Task: estimate the HSE06+D3 result for C12H12N2Te2 (P-1) (at 3 GPa).
Answer: electron band mass 0.82 mₑ

Task: estimate the GGA-PBEsol result for Nb<sub>2</sub>TiMo (#123) (constrained to the Nb<sub>2</sub>WMo lattice).
Answer: bulk elastic modulus 187 GPa

Task: estimate the GGA-PBEsol result for B2 TiPt.
Answer: density of states within about 0.2 eV of the Fermi energy 1.359 states/eV per atom, average band velocity magnitude at E<sub>F</sub> 4.073 10⁵ m/s and total energy with respect to the Pmma structure 166.9 meV per atom

Q: What does r²SCAN give for A15 V3Ge (Pm-3n) (+3.38% shear strain between [001] and [110])?
A: The average nearest-neighbor distance ⟨d<sub>NN</sub>⟩ is 2.437 Å, the minimum first-shell distance around Ge is 2.645 Å and the longest Ge bond length in the first coordination shell is 2.652 Å.

Q: What does G0W0+BSE give for C<sub>7</sub>H<sub>3</sub>F<sub>2</sub>N (#11) (under 4 GPa pressure)?
A: The binding energy E<sub>b</sub> of the lowest-energy direct exciton is 1.156 eV, the lowest dipole-allowed exciton energy is 4.127 eV and the real part of the complex refractive index at 589 nm with excitonic effects is 1.829.

Q: What does rMS-RPBEl give for ZrIr<sub>7</sub> (#225) (uniaxial [110] strain of +1%)?
A: The density of states within about 0.2 eV of the Fermi energy is 0.739 states/eV per atom.

Q: What does optB86b-vdW give for CoRu<sub>7</sub> (#225) (constrained to the CoNi<sub>7</sub> lattice)?
A: The total magnetic moment per atom is 0.00 μB/atom.

Q: What does DFT-LDA give for ErNiAs (#216)?
A: The theoretical band gap is 0.00 eV.

Q: What does BEEF-vdW give for ZrAgZn (P-62m) (+2.4% shear strain between [0001] and [1-100])?
A: The density of states within about 0.2 eV of the Fermi energy is 0.854 states/eV per atom, the strain energy per atom is 1.124 meV per atom and the shearing stress is 0.852 GPa.

Q: What does r²SCAN give for δ-Ni<sub>2</sub>Si (-1.5% (100) biaxial strain) (remark: doubtful)?
A: The strain energy per atom is 4.684 meV per atom.

Q: What does optB86b-vdW give for HgTe (#194) (under 2 GPa pressure)?
A: The density of states within about 0.2 eV of the Fermi energy is 0.527 states/eV per atom and the average band velocity magnitude at E<sub>F</sub> is 3.577 10⁵ m/s.

Q: What does SG4 give for YNiPb<sub>2</sub> (#63)?
A: The density of states within about 0.2 eV of the Fermi energy is 0.483 states/eV per atom.

Q: What does r2SCAN+SOC give for HfTi<sub>2</sub>Zn<sub>2</sub>Al<sub>2</sub> (#12)?
A: The theoretical band gap is 0.00 eV.

Q: What does GGA-PBEsol give for CaAu<sub>2</sub>Si<sub>2</sub> (#139)?
A: The density of states within about 0.2 eV of the Fermi energy is 0.278 states/eV per atom.

Q: What does MACE-MPA-0 (machine-learned potential) give for MoCr<sub>2</sub>Ge (#40)?
A: The modulus of rigidity (Hill average) is 109.7 GPa, the aggregate Young's modulus Y (VRH) is 280.1 GPa, the isotropic Poisson ratio (VRH) is 0.276, the polycrystalline P-wave velocity is 6.456 km s⁻¹, the transverse acoustic velocity v<sub>T</sub> in polycrystalline form is 3.589 km s⁻¹ and the Debye temperature Θ<sub>D</sub> from the average sound velocity is 502.5 K.

Q: What does r²SCAN give for CuTaNbSb<sub>3</sub> (#24)?
A: The V/N is 19.8 Å^3/atom.

Q: What does GGA-PBEsol give for TiNb5Si3 (R3)?
A: The V/N is 17.1 Å^3/atom.

Q: What does MACE-MPA-0 (machine-learned potential) give for MnPtCoSn (#216)?
A: The lowest zone-center optical phonon frequency (negative if imaginary) is 122.3 1/cm.

Q: What does MACE-MPA-0 (machine-learned potential) give for YCuO<sub>3</sub> (#167)?
A: The E<sub>form</sub> is -2.10 eV/atom.

Q: What does r²SCAN give for Pb2WTiO6 (C2/m)?
A: The density of states within about 0.2 eV of the Fermi energy is 0.372 states/eV per atom.

Q: What does r²SCAN give for Mg<sub>8</sub>Pt<sub>4</sub>Pd<sub>2</sub>ZnIn (#10)?
A: The density of states within about 0.4 eV of the Fermi energy is 0.299 states/eV per atom.

Task: estimate the r2SCAN+rVV10 result for Mo2NbPtSe8 (P2/m) (at 2 GPa).
Answer: V/N 20.7 Å^3/atom

Task: estimate the r²SCAN result for Sr2YTaO6 (P21/c) (at 12 GPa).
Answer: electron band mass 0.77 mₑ

Q: What does GGA-PBEsol give for Au<sub>2</sub>Ag<sub>2</sub>Sn<sub>3</sub> (#38)?
A: The density of states within about 0.2 eV of the Fermi energy is 0.363 states/eV per atom.

Task: estimate the r²SCAN result for TiCoGeSi (#31).
Answer: density of states within about 0.2 eV of the Fermi energy 0.513 states/eV per atom

Q: What does HSE06+D3(BJ) give for SnO (#31) (strained +2.25% in shear between [100] and [001])?
A: The electron band mass is 0.34 mₑ.

Q: What does MACE-MPA-0 (machine-learned potential) give for SnS (#31) (remark: doubtful: it includes the strain energy of another functional's geometry)?
A: The E<sub>form</sub> is -0.40 eV/atom.
Measurements on SnS (Pnma) find a formation enthalpy of -100 kJ/mol (298 K).

Q: What does GGA-PBEsol give for Ag<sub>2</sub>HgSiOTe<sub>3</sub> (#8) (remark: doubtful: the gap is so narrow that the bands may be inverted)?
A: The directional harmonic mean hole mass ⟨1/m<sub>h</sub>*⟩⁻¹ is 0.302 mₑ.

Q: What does r²SCAN give for BiVCl<sub>6</sub> (#148) (uniaxial [0001] strain of -2%)?
A: The largest on-site spin moment is 1.859 Bohr magnetons, the strain energy per atom is 1.449 meV per atom and the σ (uniaxial, tension positive) is -0.844 GPa.

Task: estimate the r²SCAN result for PbTiAs<sub>2</sub>O<sub>8</sub> (#12) (+1.5% (010) biaxial strain).
Answer: theoretical min. direct gap 2.902 eV

Q: What does DFT-LDA give for RhAu (#141)?
A: The density of states within about 0.2 eV of the Fermi energy is 1.847 states/eV per atom, the average band velocity magnitude at E<sub>F</sub> is 2.089 10⁵ m/s, the spin polarisation of the electronic states near the Fermi level is 1.36 % and the largest on-site spin moment is 0.236 Bohr magnetons.

Q: What does BLYP give for ZrNbNi<sub>2</sub>Si<sub>4</sub> (#99)?
A: The density of states within about 0.2 eV of the Fermi energy is 0.701 states/eV per atom.